Calculated properties

Task: estimate the r2SCAN+rVV10 result for a (0001)-cut slab of B4 (wurtzite, P63mc) AlN with 6 cationic layers and vacuum on both sides (2×2 cell, with 1 × (F⁻ added on the positive face and H⁺ added on the negative face) per 33 Å² cell, faces named by its polarization as cut) (remark: not checked against measurements; the film left that phase as it relaxed, and what it became depends on the search).
Answer: mean d(M–N_3c) at the P⁻ surface 1.80 Å, average Bader charge of N bonded to 3 cations at the negative polar face -2.37 e, mean d(M–N_4c) at the P⁻ surface 1.88 Å, average Bader charge of N bonded to 4 cations at the negative polar face -2.41 e, mean bond length ⟨d⟩ between NH and its 3 cation neighbours on the face with negative bound charge 1.90 Å and average Bader charge of NH coordinated to 3 cations on the negatively polarized surface -1.63 e

Q: What does r2SCAN+rVV10 give for a (0001)-cut slab of B4 (wurtzite, P63mc) GaN with 6 cationic layers and vacuum on both sides (2×2 cell, adsorbates: NH₂⁻ (positive face) and H⁺ (negative face), coverage 2 per 35 Å² on each face) (remark: not checked against measurements)?
A: The mean d(M–N_3c) at the P⁻ surface is 1.86 Å, the average Bader charge of N bonded to 3 cations at the negative polar face is -1.56 e, the mean bond length ⟨d⟩ between NH and its 3 cation neighbours on the face with negative bound charge is 1.95 Å and the average Bader charge of NH coordinated to 3 cations on the negatively polarized surface is -1.08 e.